First-principles data

amorphous SiO₂ with a surface OH density of 4.1 nm⁻², band of the O-H stretch of weakly hydrogen-bonded OH bonded to Si (one mode per cell) at the reacting site after the step O-H* + SiCl4 → O-SiCl3* + HCl, 1.5 nm² cell / r²SCAN+rVV10 (remark: one small patch, and a learned potential made the glass; the product may have lower forms) / d_avg of the bonds involved in the stretching mode: 0.966 Å / Cartesian force constant of the bonded pair projected onto the bond axis: 47.2 eV/Å² / H···Cl hydrogen bond distance: 2.40 Å
otherwise H-covered Si(001)-2×1, band of the symmetric Ge-H stretch of GeH3 bonded to Ge (2 modes per cell) at the reacting site after the step Ge2H6(g) → GeH3* + GeH3* (at the two atoms of one dimer (bare Ge and bare Ge)), 2.4 nm² cell / rev-vdW-DF2 (remark: the product may have lower forms) / d_avg of the bonds involved in the stretching mode: 1.542 Å